{"compound": "MoSeTe", "space_group": "R3m", "method": "PBE+D3(BJ)", "calculated energy gap [eV]": 0.57}
{"compound": "luzonite Ga3AlAs4", "system": "at 6 GPa", "observed": "Ga0.75Al0.25As (alloy, F-43m): band gap = 1.81 eV (film, 300 K, direct, reflectivity)", "method": "GW (G₀W₀@PBE)", "calculated smallest direct gap [eV]": 1.686}
{"compound": "tungsten(IV) sulfide", "space_group": "Pa-3", "system": "at 3 GPa", "method": "r2SCAN+rVV10", "average DOS within approximately ±0.4 eV of the Fermi level [states/eV per atom]": 0.985}
{"compound": "ZrNb2N3", "space_group": "P-3m1", "method": "PET-OMAD-S (machine-learned potential)", "ΔE_f [eV atom⁻¹]": -1.44}
{"compound": "Hf2Zr3Ti3Si8", "space_group": "Pmm2", "system": "at 6 GPa", "method": "r2SCAN", "average DOS within approximately ±0.4 eV of the Fermi level [states/eV per atom]": 0.449}
{"compound": "tetragonal BaZn2As2", "method": "r2SCAN", "density of states at the Fermi level [states/eV per atom]": 0.012}
{"compound": "half-Heusler TiPtGe", "space_group": "F-43m", "system": "+0.5% biaxial strain in the (111) plane", "method": "HSE06", "calculated smallest direct gap [eV]": 2.551}
{"compound": "B2 ScCu", "space_group": "Pm-3m", "method": "PBE", "bulk elastic modulus [GPa]": 88}
{"compound": "Cd2HgS2Se", "space_group": "P3m1", "method": "Stillinger-Weber (force field)", "atomic volume [Å³ per atom]": 25.8}
{"compound": "Hf5N5O2", "space_group": "C2/m", "method": "optB88-vdW", "average DOS within approximately ±0.4 eV of the Fermi level [states/eV per atom]": 0.112}
{"compound": "Pt4Ni4Pd3Si5", "space_group": "Pm", "system": "+2.25% shear strain between [010] and [001]", "method": "r2SCAN", "average DOS within approximately ±0.4 eV of the Fermi level [states/eV per atom]": 0.456}
{"compound": "CSnO4", "space_group": "C2", "method": "GW (G₀W₀@PBE)", "calculated energy gap [eV]": 2.66}